Relaxed structures from a DFT study of an O vacancy near the interface of Si2N2O on Si(001)

They can include metastable forms and reference structures, such as a clean host or a free molecule. Learned potentials proposed many of the starting structures, and made any amorphous part.

A periodic cell (H8N50O24Si161), relaxed in r2SCAN:
243
Lattice="11.5491 0 0 0 11.5491 0 -0.0578 0.2343 28.0609" pbc="T T T"
O 7.341 7.458 0.09
N 11.381 0.225 0.151
N 3.519 3.347 0.449
Si 6.579 11.456 0.624
Si 9.543 3.937 0.758
Si 1.416 0.294 0.918
Si 5.884 7.623 0.86
Si 1.363 7.737 0.904
Si 9.752 0.102 0.979
Si 5.131 3.704 0.987
Si 10.483 7.806 0.996
Si 2.082 4.029 1.202
Si 5.83 1.775 2.092
Si 9.636 5.885 2.11
Si 5.973 9.641 2.079
Si 1.909 9.773 2.05
Si 5.592 5.723 2.216
Si 9.56 2.06 2.254
Si 9.777 9.679 2.251
Si 1.678 2.062 2.432
Si 1.916 5.989 2.402
Si 3.913 9.749 3.379
Si 3.824 1.901 3.488
Si 7.65 5.817 3.463
Si 7.641 1.97 3.578
Si 11.473 5.781 3.632
Si 7.795 9.619 3.558
Si 0.102 9.732 3.628
Si 3.83 5.93 3.712
Si 11.37 2.029 3.763
Si 3.839 3.872 4.871
Si 7.671 3.923 4.89
Si 7.687 7.711 4.917
Si 11.534 7.766 4.944
Si 3.873 7.899 4.929
Si 3.834 11.583 4.891
Si 7.705 11.573 4.911
Si 11.518 0.06 5.025
Si 11.479 3.939 5.062
Si 1.931 0.063 6.305
Si 5.763 0.052 6.261
Si 1.934 3.89 6.274
Si 5.747 3.931 6.251
Si 9.537 3.926 6.338
Si 1.929 7.788 6.287
Si 5.774 7.802 6.309
Si 9.6 7.75 6.311
Si 9.579 11.585 6.341
Si 5.759 2.004 7.611
Si 1.941 5.823 7.615
Si 5.734 5.837 7.641
Si 1.923 1.994 7.654
Si 9.576 1.989 7.667
Si 9.579 5.832 7.69
Si 1.897 9.696 7.672
Si 5.762 9.719 7.678
Si 9.571 9.673 7.697
Si 3.845 2.021 8.998
Si 7.652 2.002 9.016
Si 11.527 2.001 8.992
Si 0.006 5.796 8.977
Si 3.819 5.815 9.019
Si 7.646 5.827 9.033
Si 3.826 9.71 9.035
Si 11.522 9.688 9.03
Si 7.656 9.716 9.069
Si -0.008 7.712 10.323
Si 3.812 7.747 10.346
Si 3.829 0.127 10.372
Si 7.652 0.118 10.413
Si 11.523 0.099 10.36
Si -0.012 3.898 10.395
Si 3.809 3.903 10.422
Si 7.655 3.897 10.417
Si 7.641 7.755 10.369
Si 9.609 0.117 11.724
Si 1.899 0.165 11.721
Si 5.714 7.719 11.711
Si 9.61 7.712 11.65
Si 1.893 7.751 11.705
Si 5.718 0.13 11.777
Si 1.88 3.899 11.818
Si 5.726 3.88 11.796
Si 9.608 3.891 11.763
Si 9.625 9.662 12.926
Si 1.878 9.745 12.951
Si 5.68 9.674 12.981
Si 5.742 5.814 13.121
Si 9.57 5.839 13.082
Si 1.896 5.865 13.131
Si 9.641 1.989 13.184
Si 1.865 1.996 13.259
Si 5.704 2.011 13.259
Si 7.67 9.556 14.17
Si 3.748 9.69 14.325
Si -0.025 9.83 14.287
Si 11.476 5.955 14.437
Si 7.716 1.962 14.533
Si 3.839 5.809 14.5
Si 7.666 5.768 14.488
Si 3.761 1.99 14.696
Si 11.496 2.032 14.702
Si 7.647 11.381 15.557
Si 3.776 7.806 15.72
Si 7.63 7.776 15.694
Si -0.033 7.995 15.661
Si -0.012 4.143 15.916
Si 3.752 11.442 15.883
Si 7.778 3.888 15.952
Si 11.385 11.497 15.96
Si 3.791 4.01 16.056
Si 5.822 10.726 16.828
Si 9.558 8.239 16.922
Si 5.694 8.25 16.986
Si 1.837 7.845 17.069
Si 1.784 11.083 17.24
Si 9.294 11.15 17.19
Si 5.828 3.681 17.26
Si 9.698 4.401 17.361
Si 1.826 4.608 17.351
O 9.112 1.063 17.983
N 1.635 6.282 17.993
N 1.855 9.426 17.974
N 9.066 9.603 18.067
N 5.898 2.187 18.297
H 9.965 3.367 18.397
O 5.494 7.42 18.39
O 1.651 3.452 18.532
Si 9.77 6.571 18.459
N 1.914 0.623 18.598
Si 6.058 0.474 18.696
N 6.14 4.709 18.658
N 8.265 7.141 19.079
Si 5.463 6.127 19.399
Si 8.657 1.542 19.464
Si 1.759 2.147 19.475
Si 8.281 8.826 19.49
N 4.791 11.08 19.53
Si 6.277 3.288 19.612
Si 3.243 0.172 19.694
Si 1.123 6.522 19.662
N 11.009 6.979 19.665
Si 1.566 9.403 19.674
N 7.384 0.471 19.863
N 3.968 5.66 19.853
H 7.905 6.647 19.892
N 7.925 3.034 20.046
O 6.815 9.371 19.974
O -0.011 9.62 20.008
N 3.315 1.796 20.181
N 2.013 7.893 20.343
O 9.976 1.283 20.383
N 2.444 10.531 20.62
N 1.381 5.256 20.737
Si 10.817 8.342 20.731
Si 5.459 9.953 20.725
O 6.334 6.492 20.82
N 0.727 2.503 20.93
Si 4.404 2.772 21.039
N 9.2 8.737 20.966
Si 3.071 5.442 21.151
N 4.684 8.545 21.428
Si 10.72 2.132 21.549
Si 7.415 0.296 21.575
Si 8.251 3.253 21.729
Si 1.271 3.923 21.739
O 9.873 3.534 21.765
N 3.122 3.804 21.797
Si 3.025 8.061 21.78
N 5.917 11.133 21.942
Si 5.896 7.434 22.087
H 7.456 4.363 22.243
O 11.495 8.16 22.199
Si 2.313 10.688 22.289
N 8.632 10.946 22.342
N 7.939 1.724 22.489
N 3 6.509 22.501
Si 8.65 9.262 22.492
N 4.853 2.173 22.655
N 7.129 8.467 22.77
O 0.971 11.4 22.797
O 3.482 11.599 22.836
Si 5.001 0.48 23.046
N 2.497 9.167 22.981
N 10.657 1.442 23.16
Si 3.508 2.966 23.301
Si 9.057 0.707 23.387
N 0.812 4.255 23.403
N 5.366 6.369 23.448
H 6.737 8.783 23.656
Si 0.722 1.101 23.799
Si 11.079 8.053 23.759
N 2.101 2.172 23.873
O 7.938 6.038 23.864
N 9.72 9.12 23.924
Si 3.751 6.009 23.959
N 10.519 6.479 23.959
N 3.456 4.318 24.377
Si 11.309 5.069 24.38
Si 6.513 5.996 24.61
Si 2.148 9.323 24.645
N 5.498 11.712 24.633
H 6.212 10.993 24.651
Si 1.875 3.684 24.794
Si 9.195 5.923 24.831
N 0.848 8.158 24.877
H 1.664 10.647 24.896
N 8.509 11.575 24.928
N 9.876 4.341 25.03
O 6.531 4.534 25.309
Si 9.228 10.046 25.29
O 0.562 0.768 25.384
N 3.234 6.779 25.408
O 6.435 7.191 25.726
H 4.455 3.079 25.756
N 0.799 5.39 25.789
O 3.38 9.31 25.762
Si 1.533 6.923 25.86
Si 5.509 1.072 26.058
N 6.946 2.036 26.194
N 4.244 2.174 26.179
O 8.899 6.681 26.239
O 8.115 9.215 26.151
N 9.834 1.759 26.349
O 10.46 10.515 26.252
Si 8.303 1.012 26.391
N 1.683 3.158 26.427
Si 11.024 0.499 26.525
Si 9.785 3.453 26.475
Si 7.698 7.723 26.597
Si 6.924 3.691 26.663
Si 3.537 7.953 26.65
Si 2.98 2.404 27.278
Si 0.844 4.384 27.294
O 5.586 11.589 27.329
N 8.417 3.94 27.411
N 1.983 7.596 27.395
O 5.813 4.269 27.649
H 10.021 8.165 27.643
N 10.823 4.013 27.711
O 4.699 8.025 27.736
O 2.497 0.946 27.848
N 8.194 0.285 28.008

A periodic cell (H8N50O24Si161), relaxed in r2SCAN:
243
Lattice="11.5491 0 0 0 11.5491 0 -0.0578 0.2343 28.0609" pbc="T T T"
O 7.341 7.456 0.105
N 11.36 0.234 0.156
N 3.533 3.292 0.3
Si 9.523 3.92 0.731
Si 6.545 11.483 0.657
Si 1.429 0.316 0.861
Si 5.109 3.685 0.917
Si 5.874 7.614 0.864
Si 1.375 7.739 0.903
Si 9.731 0.1 0.987
Si 10.488 7.799 0.991
Si 2.115 3.991 1.104
Si 1.916 9.79 2.022
Si 5.83 1.802 2.099
Si 9.633 5.87 2.091
Si 5.963 9.639 2.082
Si 5.58 5.698 2.193
Si 9.772 9.671 2.246
Si 9.553 2.062 2.251
Si 1.706 2.067 2.388
Si 1.938 5.947 2.352
Si 7.647 5.809 3.447
Si 3.907 9.752 3.375
Si 3.827 1.912 3.487
Si 7.643 1.984 3.586
Si 11.492 5.763 3.597
Si 7.792 9.618 3.556
Si 0.111 9.743 3.607
Si 11.395 2.034 3.73
Si 3.828 5.921 3.698
Si 3.844 3.876 4.876
Si 7.678 3.932 4.896
Si 7.687 7.705 4.908
Si 0.001 7.76 4.913
Si 3.873 7.893 4.918
Si 3.84 11.587 4.888
Si 7.707 11.576 4.91
Si 11.528 0.069 5.008
Si 11.492 3.937 5.047
Si 1.936 0.068 6.302
Si 5.768 0.056 6.265
Si 1.939 3.894 6.277
Si 5.753 3.935 6.258
Si 9.552 3.929 6.333
Si 9.614 7.747 6.291
Si 1.933 7.787 6.28
Si 5.777 7.801 6.304
Si 9.591 11.592 6.331
Si 5.768 2.008 7.618
Si 1.947 5.828 7.619
Si 5.743 5.842 7.648
Si 1.931 1.997 7.656
Si 9.587 1.993 7.667
Si 9.595 5.837 7.686
Si 1.904 9.698 7.671
Si 5.769 9.718 7.68
Si 9.585 9.673 7.685
Si -0.012 2.007 8.998
Si 3.852 2.027 9.004
Si 7.665 2.008 9.021
Si 0.015 5.803 8.986
Si 3.827 5.821 9.027
Si 7.662 5.834 9.036
Si -0.02 9.691 9.036
Si 3.833 9.712 9.04
Si 7.672 9.717 9.068
Si 0.002 7.717 10.338
Si -0.016 0.106 10.368
Si 3.838 0.132 10.379
Si 7.666 0.122 10.417
Si -0.001 3.904 10.405
Si 3.819 3.909 10.432
Si 7.67 3.904 10.425
Si 3.822 7.751 10.361
Si 7.663 7.76 10.38
Si 9.62 0.13 11.738
Si 1.909 0.172 11.733
Si 5.732 7.726 11.721
Si 9.626 7.714 11.679
Si 1.903 7.755 11.725
Si 5.731 0.138 11.783
Si 1.891 3.906 11.832
Si 5.74 3.889 11.804
Si 9.622 3.899 11.778
Si 9.649 9.678 12.942
Si 5.696 9.684 12.99
Si 1.891 9.753 12.968
Si 5.759 5.82 13.135
Si 9.588 5.835 13.117
Si 9.652 2.002 13.208
Si 1.909 5.867 13.156
Si 1.876 2.003 13.275
Si 5.719 2.022 13.271
Si 7.691 9.579 14.175
Si 3.764 9.697 14.338
Si -0.005 9.844 14.316
Si 3.86 5.819 14.52
Si 7.673 5.763 14.519
Si 11.497 5.947 14.481
Si 7.725 1.986 14.562
Si 3.777 2.006 14.709
Si 11.511 2.04 14.727
Si 7.676 11.4 15.574
Si 3.788 7.816 15.743
Si 7.649 7.793 15.685
Si -0.015 8.003 15.682
Si 3.778 11.456 15.888
Si 7.765 3.894 16.021
Si 0.017 4.132 15.973
Si 11.421 11.513 16
Si 3.813 4.023 16.081
Si 5.847 10.745 16.834
Si 9.568 8.241 16.929
Si 5.725 8.266 16.979
Si 1.848 7.854 17.096
Si 9.318 11.157 17.213
Si 1.837 11.114 17.277
Si 5.809 3.673 17.357
Si 9.71 4.402 17.396
Si 1.868 4.611 17.406
O 9.134 1.065 18.03
N 1.619 6.291 18.008
N 1.876 9.447 17.994
N 9.071 9.606 18.077
N 5.821 2.184 18.402
O 5.588 7.429 18.378
H 9.957 3.378 18.453
Si 9.78 6.578 18.475
N 2.013 0.66 18.635
O 1.798 3.457 18.602
Si 6.03 0.472 18.72
N 6.054 4.679 18.772
N 8.275 7.14 19.093
Si 5.441 6.17 19.422
Si 8.639 1.565 19.485
Si 8.29 8.822 19.493
N 4.794 11.03 19.529
Si 1.861 2.159 19.565
Si 1.117 6.523 19.689
N 11.006 7.004 19.675
Si 1.556 9.412 19.686
Si 6.158 3.264 19.756
N 3.898 5.897 19.822
Si 3.269 11.702 19.767
N 7.375 0.483 19.885
H 7.898 6.647 19.899
O 6.829 9.372 19.993
O -0.024 9.657 20
N 7.88 3.041 20.076
N 3.345 1.717 20.394
N 1.967 7.913 20.369
O 9.899 1.315 20.49
N 2.44 10.513 20.649
Si 10.825 8.37 20.733
Si 5.447 9.913 20.714
N 1.353 5.271 20.761
O 6.337 6.495 20.843
N 0.751 2.512 20.951
N 9.203 8.765 20.97
Si 3.079 5.443 21.113
Si 4.32 2.726 21.381
N 4.676 8.54 21.445
Si 7.391 0.243 21.563
Si 10.765 2.162 21.573
Si 8.29 3.343 21.692
N 3.134 3.871 21.749
O 9.891 3.555 21.791
Si 1.382 3.918 21.764
Si 3.009 8.034 21.783
N 5.907 11.105 21.942
Si 5.883 7.433 22.109
O 11.483 8.212 22.212
H 7.47 4.379 22.301
Si 2.286 10.65 22.311
N 8.646 10.983 22.335
N 2.995 6.495 22.499
Si 8.65 9.272 22.494
N 7.874 1.775 22.6
N 7.13 8.479 22.781
O 0.95 11.379 22.814
O 3.477 11.515 22.899
N 4.897 2.074 22.966
N 2.481 9.131 22.99
Si 5 0.329 23.128
N 10.668 1.454 23.179
H 7.098 2.035 23.225
Si 9.122 0.668 23.434
N 0.773 4.259 23.395
N 5.354 6.364 23.457
H 6.799 8.715 23.716
Si 0.747 1.075 23.834
Si 11.074 8.079 23.768
N 2.112 2.131 23.891
Si 3.728 5.957 23.947
O 7.924 6.068 23.863
N 10.502 6.503 23.942
N 9.703 9.142 23.931
Si 3.796 2.597 24.185
N 3.446 4.29 24.398
Si 11.295 5.099 24.387
Si 6.497 5.975 24.607
Si 1.835 3.683 24.654
Si 2.17 9.312 24.652
N 5.537 11.529 24.692
Si 9.185 5.94 24.824
N 0.825 8.201 24.9
H 5.898 10.602 24.86
H 1.746 10.658 24.898
N 8.511 11.569 24.93
N 9.854 4.35 25.008
O 6.553 4.486 25.239
Si 9.193 10.029 25.311
O 0.522 0.691 25.396
N 3.197 6.772 25.388
N 4.134 2.047 25.839
N 0.699 5.473 25.825
O 6.413 7.132 25.761
O 3.423 9.291 25.751
Si 1.505 6.951 25.869
Si 5.462 1.016 26.035
N 6.895 1.999 26.146
O 8.043 9.2 26.124
O 8.895 6.688 26.239
N 9.807 1.75 26.329
N 1.626 3.186 26.313
O 10.393 10.492 26.311
Si 8.274 1.007 26.396
Si 10.984 0.478 26.54
Si 9.771 3.448 26.45
Si 6.9 3.661 26.613
Si 7.676 7.701 26.608
Si 3.542 7.925 26.637
Si 2.966 2.402 27.076
Si 0.819 4.386 27.238
N 8.391 3.905 27.38
N 1.989 7.618 27.393
O 5.49 11.669 27.399
O 5.805 4.265 27.592
H 10.021 8.165 27.64
O 2.452 0.98 27.738
N 10.806 3.994 27.693
O 4.704 8.004 27.727
N 8.155 0.298 28.011

A periodic cell (H8N50O24Si161), relaxed in HSE06:
243
Lattice="11.5491 0 0 0 11.5491 0 -0.0578 0.2343 28.0609" pbc="T T T"
N 11.384 0.216 0.148
O 7.324 7.47 0.08
N 3.526 3.331 0.463
Si 6.588 11.466 0.63
Si 9.558 3.935 0.766
Si 1.416 0.286 0.92
Si 5.872 7.626 0.854
Si 1.357 7.722 0.904
Si 9.76 0.102 0.977
Si 5.132 3.696 1.006
Si 10.479 7.8 1.017
Si 2.091 4.017 1.207
Si 5.838 1.772 2.112
Si 9.638 5.879 2.126
Si 5.971 9.644 2.078
Si 1.904 9.762 2.051
Si 5.591 5.725 2.221
Si 9.57 2.057 2.258
Si 9.779 9.682 2.259
Si 1.682 2.053 2.436
Si 1.916 5.981 2.406
Si 3.911 9.749 3.378
Si 3.827 1.896 3.493
Si 7.648 5.816 3.47
Si 7.651 1.971 3.587
Si 11.477 5.777 3.64
Si 7.793 9.618 3.56
Si 0.104 9.728 3.633
Si 3.83 5.931 3.717
Si 11.376 2.026 3.771
Si 3.84 3.87 4.871
Si 7.674 3.924 4.897
Si 7.687 7.711 4.92
Si 11.535 7.763 4.948
Si 3.871 7.901 4.932
Si 3.833 11.579 4.896
Si 7.707 11.571 4.915
Si 11.521 0.057 5.03
Si 11.483 3.936 5.069
Si 1.933 0.062 6.31
Si 5.763 0.052 6.263
Si 1.938 3.888 6.278
Si 5.747 3.929 6.253
Si 9.539 3.927 6.343
Si 9.6 7.75 6.313
Si 1.93 7.788 6.29
Si 5.774 7.802 6.311
Si 9.581 11.583 6.344
Si 5.758 2.003 7.613
Si 1.942 5.823 7.616
Si 5.734 5.836 7.642
Si 1.924 1.993 7.657
Si 9.576 1.988 7.669
Si 9.579 5.833 7.693
Si 1.897 9.696 7.675
Si 5.762 9.719 7.679
Si 9.572 9.672 7.7
Si 3.845 2.022 9
Si 7.652 2.002 9.018
Si 11.527 2.001 8.993
Si 0.006 5.796 8.978
Si 3.82 5.815 9.021
Si 7.645 5.828 9.034
Si 3.826 9.711 9.036
Si 11.522 9.688 9.033
Si 7.656 9.716 9.07
Si -0.007 7.712 10.323
Si 3.811 7.748 10.345
Si 3.828 0.128 10.372
Si 7.65 0.119 10.414
Si 11.522 0.1 10.361
Si -0.013 3.898 10.395
Si 3.808 3.904 10.423
Si 7.653 3.897 10.418
Si 7.64 7.756 10.369
Si 9.61 7.712 11.649
Si 9.608 0.119 11.724
Si 1.898 0.167 11.72
Si 5.712 7.723 11.71
Si 1.893 7.752 11.704
Si 5.717 0.132 11.776
Si 1.878 3.9 11.818
Si 5.724 3.882 11.796
Si 9.607 3.892 11.763
Si 1.878 9.745 12.949
Si 9.626 9.662 12.923
Si 5.677 9.677 12.981
Si 5.738 5.819 13.117
Si 9.569 5.841 13.081
Si 1.894 5.866 13.131
Si 9.64 1.99 13.183
Si 1.861 1.995 13.258
Si 5.701 2.013 13.258
Si 7.67 9.561 14.164
Si 3.746 9.691 14.324
Si -0.026 9.831 14.284
Si 11.475 5.959 14.437
Si 7.713 1.967 14.53
Si 3.837 5.811 14.498
Si 7.662 5.775 14.481
Si 3.757 1.988 14.694
Si 11.493 2.031 14.701
Si 7.643 11.384 15.552
Si 3.77 7.808 15.72
Si 7.627 7.784 15.686
Si 11.513 8 15.662
Si 7.769 3.897 15.943
Si -0.016 4.145 15.913
Si 3.747 11.439 15.882
Si 11.383 11.494 15.959
Si 3.787 4.009 16.051
Si 5.819 10.723 16.823
Si 9.551 8.249 16.919
Si 5.693 8.247 16.978
Si 1.833 7.845 17.073
Si 1.781 11.075 17.247
Si 9.29 11.151 17.185
Si 5.823 3.676 17.26
Si 9.687 4.415 17.346
Si 1.822 4.605 17.349
O 9.11 1.056 17.985
N 1.631 6.28 17.989
N 1.855 9.424 17.981
N 9.065 9.608 18.06
N 5.896 2.184 18.293
H 9.931 3.378 18.382
O 5.503 7.407 18.374
O 1.653 3.438 18.52
Si 9.768 6.583 18.453
N 1.912 0.611 18.607
Si 6.055 0.473 18.693
N 6.13 4.699 18.659
N 8.268 7.151 19.077
Si 5.458 6.124 19.393
Si 8.651 1.538 19.463
Si 1.758 2.142 19.474
Si 8.284 8.835 19.484
N 4.792 11.079 19.523
Si 6.271 3.279 19.609
Si 3.243 0.167 19.695
Si 1.123 6.523 19.657
N 11.011 6.986 19.654
Si 1.573 9.402 19.683
N 3.962 5.665 19.844
N 7.377 0.471 19.861
H 7.895 6.659 19.883
N 7.919 3.028 20.042
O 6.817 9.378 19.969
O 0.002 9.623 20.023
N 3.309 1.791 20.18
N 2.012 7.889 20.344
O 9.969 1.282 20.381
N 2.465 10.522 20.635
N 1.38 5.255 20.73
Si 10.82 8.342 20.726
Si 5.462 9.956 20.723
O 6.328 6.49 20.812
N 0.722 2.505 20.922
Si 4.395 2.767 21.037
N 9.205 8.751 20.956
Si 3.067 5.446 21.14
N 4.686 8.548 21.427
Si 10.716 2.129 21.544
Si 7.41 0.298 21.571
Si 8.251 3.246 21.721
Si 1.27 3.922 21.733
O 9.87 3.527 21.759
N 3.117 3.806 21.787
Si 3.029 8.063 21.774
N 5.909 11.143 21.937
Si 5.894 7.432 22.08
H 7.46 4.357 22.237
O 11.479 8.136 22.197
Si 2.325 10.684 22.305
N 8.618 10.945 22.347
N 7.94 1.72 22.483
N 3.013 6.508 22.49
Si 8.649 9.261 22.484
N 4.828 2.167 22.646
N 7.129 8.464 22.758
O 0.986 11.417 22.787
O 3.489 11.57 22.904
N 2.486 9.154 22.981
Si 5.003 0.483 23.055
N 10.656 1.435 23.151
Si 3.491 2.972 23.294
Si 9.058 0.707 23.38
N 0.807 4.26 23.391
N 5.37 6.37 23.447
H 6.723 8.803 23.627
Si 0.724 1.108 23.794
Si 11.069 8.045 23.756
N 2.086 2.192 23.872
O 7.937 6.025 23.872
N 9.718 9.122 23.916
Si 3.754 6.01 23.95
N 10.509 6.475 23.978
N 3.453 4.323 24.369
Si 11.301 5.061 24.373
Si 6.513 6.005 24.616
Si 2.13 9.305 24.643
H 6.391 11.164 24.599
N 5.556 11.738 24.626
Si 1.868 3.71 24.8
Si 9.188 5.916 24.846
N 0.838 8.136 24.874
H 1.621 10.623 24.88
N 8.515 11.584 24.93
N 9.878 4.34 25.041
O 6.531 4.557 25.342
Si 9.232 10.05 25.284
O 0.561 0.765 25.376
N 3.231 6.785 25.397
H 4.437 3.066 25.735
O 6.437 7.214 25.713
N 0.829 5.352 25.766
Si 1.534 6.905 25.848
O 3.346 9.309 25.774
Si 5.524 1.083 26.061
N 6.96 2.045 26.206
N 4.248 2.168 26.181
O 8.884 6.678 26.247
O 8.132 9.216 26.151
O 10.462 10.519 26.244
Si 8.313 1.017 26.401
N 9.844 1.761 26.355
N 1.699 3.149 26.43
Si 11.028 0.498 26.521
Si 9.793 3.453 26.485
Si 7.695 7.733 26.593
Si 6.934 3.696 26.68
Si 3.519 7.95 26.65
Si 2.988 2.394 27.285
Si 0.859 4.367 27.295
O 5.596 11.61 27.338
N 8.431 3.939 27.425
N 1.969 7.571 27.391
N 10.834 4.018 27.714
O 5.832 4.255 27.681
O 4.678 8.016 27.738
H 10.01 8.149 27.667
O 2.499 0.942 27.858
N 8.202 0.29 28.014
